ZnInGaO₄ (R3m), Co-for-Ga substitution, ordered supercell, charge state 0, 2 unpaired spins, 1E+20 defects/cc, isotropic average | r2SCAN + T-matrix and Boltzmann transport (remark: this method missed its lab check; leaves out scattering by the defect's spin or reorientation; the real, disordered material conducts heat much less well; probably a little high, from the phonon mesh) | lattice thermal conductivity reduction at 300 K 1.9 % | increase in thermal resistivity at 300 K 0.78 m K/kW
O_i in a-In-Ga-Zn-O (In:Ga:Zn = 3:2:1), at a site where it rests at charge 0 as a peroxide ion, with O bonded to In at 2.14 Å, In at 2.14 Å, and O bonded to Zn at 1.96 Å, In at 2.24 Å, Zn at 2.30 Å, Fermi level at the conduction band minimum, against ½O2 | r²SCAN (remark: a learned potential made the glass; not checked against measurements, and a related check on crystals missed; a single hole may be bound too weakly; one site in one model) | formation energy in charge state -1 0.08 eV
the reaction Sc(CH3)Cp2* + H* → ScCp2* + CH4* on Al/Sc-terminated Al3Sc(111) | r2SCAN+rVV10//rev-vdW-DF2 (remark: this method puts whole depositions too far uphill) | energy change of the surface reaction, each species adsorbed on its own -0.23 eV
Cu2O(100) with 5.6 bridging OH per nm² (a model of copper's native oxide), reaction HfCl4 → HfCl3* + Cl* at a full inhibitor layer of butanethiol (bound by BuSH + OH* → C4H9S* + H2O; 5.6 per nm²), less one molecule per cell,, 1.43 nm² cell, gas at 10 Pa | transition-state theory on optB88-vdW//r2SCAN+rVV10 (remark: not checked against measurements; a product has no bond to the surface, and might desorb; a surface atom is drawn up, over an unknown barrier; from a constrained structure, not a true saddle; the top may be a constrained point on the way into the layer; with estimated vibrations) | common logarithm of the net per-site reaction rate in s⁻¹ at 150 °C, competition from other reactions ignored -6.4 | common logarithm of the net per-site reaction rate in s⁻¹ at 250 °C, competition from other reactions ignored -5.3 | common logarithm of the net per-site reaction rate in s⁻¹ at 350 °C, competition from other reactions ignored -4.5
Ge(100)-(2×1), with one H on each dimer atom, etch step (*Ge)2(*GeH)GeH + H2(g) → (*Ge)2GeH2 + *GeH2 (H2 breaking the Ge-Ge dimer bond), 1.28 nm² cell | r2SCAN+rVV10 (remark: its k-points omit Γ, so the gap may be too wide) | highest occupied level of the slab relative to the vacuum level before reaction -4.92 eV | lowest unoccupied level of the slab relative to the vacuum level before reaction -3.54 eV
ScPt₂Si (Cmcm), axes a < c < b | r2SCAN + Boltzmann transport with electron-phonon scattering (remark: this method missed its lab check) | ρ_ph along the a axis at 295 K 19.3 uOhm cm | ρ_b(295 K), phonon-limited 32.6 uOhm cm | ρ_c(295 K), phonon-limited 52.2 uOhm cm | phonon-limited electrical resistivity at 295 K from the direction-averaged conductivity 29.5 uOhm cm | phonon-limited electron mean free path at 295 K, calculated as ρλ divided by the phonon-limited resistivity 7.91 nm
amorphous Ga₂O₃, O atom (neighbours Ga at 1.85 Å (which has 4 O), Ga at 1.87 Å (4 O), Ga at 1.98 Å (3 O); 2.47 Å from the defect) at an O vacancy (charge +1; the missing O was bonded to 3 Ga; nearest metals Ga at 1.6 Å, Ga at 2.8 Å, Ga at 2.9 Å, Ga at 3.2 Å and Ga at 3.3 Å) | r²SCAN (remark: a learned potential made the glass; this form is never the stable one in HSE06) | s-projected atomic spin population (PAW sphere) 0.015 electrons | on-site p spin magnetisation within the PAW radius 0.058 electrons
charge-compensated Y/Ge co-doped polar orthorhombic Hf₀.₅Zr₀.₅O₂ (Pca2_1) with Y on 6.25% and Ge on 3.12% of cation sites and vacancies on 1.56% of O sites, fully relaxed, single Zr₁₅Hf₁₄Y₂GeO₆₃ SQS | DFT-LDA | one third of the trace of the static dielectric tensor at fixed strain 24.5 | static dielectric tensor component ε_11 at fixed strain, with 1 along the long axis a 20.8 | static dielectric tensor component ε_22 at constant strain 25.6 | static dielectric constant along the polar c axis at fixed strain 27.0
α-cristobalite SiO2(101) with 4.9 single silanols per nm², reaction O-InMe2* + H2O → O-InMe(OH)* + CH4 (co-reactant's ligand exchange; following O-H* + InMe3 → O-InMe2* + CH4; the grafted In is bonded to one O and one OH of the surface), 1.63 nm² cell | ωB97M-V//r2SCAN+rVV10 (remark: not checked against measurements) | E_ads before reaction (negative = bound) -0.73 eV | energy of the separated products relative to the separated reactants -0.87 eV | reaction energy to the adsorbed product state, referenced to the separated reactants, before desorption -1.05 eV | ΔE_des of the gaseous product 0.18 eV
amorphous InGaZnO_x (In/Ga/Zn molar ratio 1/3/2), O atom (bonded to 1 In and 2 Ga; 2.65 Å from the defect) at an O vacancy holding two H (charge 0; as two H on metals; the missing O was bonded to 1 In, 1 Ga and 2 Zn; nearest metals Zn at 1.7 Å, Ga at 1.9 Å, Zn at 2.3 Å, In at 2.4 Å and Zn at 3.5 Å) | HSE06 on r2SCAN geometries (remark: such values missed their lab check; a learned potential made the glass) | ¹⁷O NMR quadrupolar coupling parameter C_Q 5.43 MHz
wz-AlN:Sr,Zr with 8.33% Sr and 8.33% Zr as percentages of all cation sites, fully relaxed, single Al₄₀Sr₄Zr₄N₄₈ SQS | DFT-LDA (remark: the same calculation in r2SCAN+rVV10 missed its lab check) | basal-plane high-frequency permittivity ε_∞,11, 3 ∥ c 5.16 | ε_∞,∥ 5.39
(0001) surface of β-Si₃N₄ bearing 6.0 NH₂ and 6.0 NH per square nanometer, band of the bend of NH bonded to Hf and Si (one mode per cell) at the reacting site after the step N-H* + Hf(NEtMe)4 → N-Hf(NEtMe)3* + HNEtMe, in-plane cell area of 1.5 nm² | GGA-PBEsol (remark: such values missed their lab check in r2SCAN+rVV10; the product may have lower forms) | ν̃_harm 945 cm^-1
a shorted capacitor of wurtzite AlN (0001) between Hf(0001) electrodes, 8 cation planes thick, hcp Hf strained to fit the film, single domain, planes counted from the interface that the polarization points away from | r2SCAN+rVV10 (remark: not checked against measurements; an interface reacted) | cation ⟨q_Bader⟩ in cation layer 7 2.40 e | cation ⟨q_Bader⟩ in cation layer 8 1.59 e
4H-SiC, vacancy–Mg defect pair (V(C)–Mg(Si)), 4H polytype, charge -1, spin 1/2, on the hexagonal site of C and the quasi-cubic site of Si, about Cs symmetry, nucleus: Si with 3 C at 1.87 to 1.91 Å, 3.2 Å from the atom with the most spin, mean of 2 alike | r2SCAN on HSE06 geometries | N↑ − N↓ in the atom's Voronoi cell 0.096 electrons
pristine NiSi(010) in the Pnma setting with b as the smallest lattice parameter, O atom (bonded to Ru, and to Si of the surface; one of 3 alike) of intact adsorbed RuO4, surface concentration Γ = 0.89 nm⁻² | r2SCAN on r2SCAN+rVV10 geometries (remark: the thin slab distorts; the surface is metastable, as it has a lower form; partly dissociated, with a bond stretched by over 18%; at best metastable, as a reacted form is lower) | atoms-in-molecules (AIM) charge on O in the ground state -1.28 e | Q_Bader of O (final state, incl. core-hole charge) -0.83 e | extra electrons in the adsorbate's Bader volumes with the core hole relative to the ground state (overestimate of charge transfer) 0.66 | range of initial-state O 1s core-level shifts among like atoms (max − min) 0.54 eV
clean monoclinic ZrO₂(1̄11), ordered monolayer of the phosphonic acid C8H19O3P (R-PO(OH)2 → RPO3H* + H*, R = octyl, H* on a surface anion), molecules packed at 4.51 per nm², 2 to a cell | rev-vdW-DF2 (remark: this kind of calculation missed its lab check; a proton has passed between the heads, so the equation gives their average form) | SAM thickness (uncoated surface's top atom to molecules' top atom, H atoms excluded) 12.1 Å
the gas-phase dissociation SnH2(NMe2) → SnH(NMe2) + H | B2GP-PLYP-D3(BJ)//ωB97X-D3(BJ) (remark: not checked against measurements) | bond dissociation energy at 0 K 1.34 eV
Si(100)-(2×1):H with one H on each dimer atom, etch step (*O)(*Si)(*SiH)SiF + HF(g) → (*O)(*Si)SiF2 + *SiH2 (HF breaking the Si-Si dimer bond; O inserted in one of its back bonds), surface area of 1.18 nm² per cell | ωB97M-V//r2SCAN+rVV10 (remark: not checked against measurements) | E_ads before reaction (negative = bound) -0.36 eV | reaction energy from the separated reactants to the product -1.99 eV
α-In₂Se₃ bilayer whose upper layer (4-fold side down) shifts laterally from BcCaB to CaAbC over an AcBbA lower layer (4-fold side up), under 1 GPa of vertical compressive stress, atomic planes lettered upward, capitals mark anions | optB86b-vdW (remark: not checked against measurements; a layer's own planes slip at some shifts, so it may keep its form only by symmetry; sensitive to the choice of valence shells) | shear domain-wall energy per unit length in the FK model 0.766 eV/nm | FK-model line energy of a tensile stacking boundary 1.394 eV/nm | width of a tensile domain wall in the Frenkel–Kontorova model 4.97 nm
V_O–2H complex near the interface of a-HfO₂ on a-InGa₃Zn₂O₈, 1.4 Å deep in a-InGa₃Zn₂O₈, measured from interface 1 | HISS (remark: one site in one model; includes a wider rearrangement of the stack; a lower structure may be missing; the passivant doesn't stay bonded at the defect; not checked against measurements) | passivation energy gain relative to 2 free H atoms (positive = bound), for charge +2 both with and without the added atoms 6.13 eV | total binding energy with respect to 2 isolated H atoms (positive = stable), Fermi level at the a-InGa₃Zn₂O₈ valence band edge 13.42 eV | binding energy of 2 H relative to free atoms (positive = bound), with the Fermi level at midgap of amorphous InGa₃Zn₂O₈ 9.60 eV
amorphous InGaZnO_x (In/Ga/Zn molar ratio 1/4/1), O atom (bonded to 1 In and 2 Ga; 2.95 Å from the defect) at an O vacancy holding one H (charge -1; as H on metal; the missing O was bonded to 1 In and 2 Ga; nearest metals Ga at 1.5 Å, In at 1.6 Å, Ga at 2.3 Å, Ga at 3.3 Å and Zn at 3.6 Å) | r²SCAN (remark: such values missed their lab check; a learned potential made the glass; metals trap two of the electrons, and in HSE06 such forms are almost never as stable as charge +1) | ¹⁷O NMR quadrupolar coupling parameter C_Q 6.15 MHz | quadrupole asymmetry parameter η 0.44
interstitial O₂ in an amorphous In–Ga–Zn oxide with atomic ratio In:Ga:Zn = 4:2:3, averaged over void-adjacent sites | HSE (remark: a learned potential made the glass; not checked against measurements, and a related check on crystals missed) | correlation energy U including structural relaxation 0.51 eV
gas-phase ion-pair formation e⁻ + MoCp(OH) → Mo(OH)⁺ + Cp⁻ + e⁻ | CCSD(T)//ωB97X-D3(BJ) (remark: not checked against measurements; some of this molecule's thresholds have a large triples correction) | thermochemical threshold E_th(0 K) 10.02 eV
(110) facet of RuAl, Al/Ru-terminated, with adsorbed PF₃, in-plane cell area 1.01 nm² | rev-vdW-DF2 (remark: not checked against measurements; a forced packing, past saturation) | coverage-averaged adsorption energy at 6.9/nm², per adsorbate, negative when stable -1.19 eV